DFT results

formula & case & theory & remark & result \\
\hline
NiCu$_4$ & (110) surface slab, approximately 8 Å thick, {210} in cubic notation & PBEsol+DMFT & - & maximum PM-phase persistent d-shell moment 0.164 μ_B; maximum instantaneous local moment of a d shell 0.956 μ_B; quasiparticle mass enhancement factor m*/m$_b$ 1.339 \\
kotoite-type Mn$_3$B$_2$O$_6$ & - & PBEsol+DMFT & not the ground state & maximum PM-phase persistent d-shell moment 4.872 μ_B; maximum instantaneous local moment of a d shell 4.885 μ_B \\
1T-SnS$_2$ & $\mathrm{Cr_{Sn}}$, 1 in every 9 substituted & PBEsol+DMFT & - & maximum PM-phase persistent d-shell moment 3.093 μ_B; maximum instantaneous local moment of a d shell 3.332 μ_B \\
B2 FeAl & - & PBEsol+DMFT & - & maximum PM-phase persistent d-shell moment 0.566 μ_B; maximum instantaneous local moment of a d shell 1.727 μ_B \\